First-principles data

formula & symmetry & system & theory & result & measured \\
\hline
rhombohedral BiFeO3 & R3c, rhombohedral & - & DFT (r2SCAN) & magnetic moment per atom 0.00 μ_B/atom & BiFeO3 (perovskite): saturation moment per atom = 0.01 μB (in a saturating field, 5 K, weak ferromagnetism of canted antiferromagnet, epitaxial film, SQUID magnetometry) \\
rhombohedral Se & R-3, rhombohedral & 2 GPa & r2SCAN+D3(BJ) & calculated energy gap 1.32 eV & Se (rhombohedral (Se6 rings), R-3) at ambient pressure: band gap = 1.9 eV \\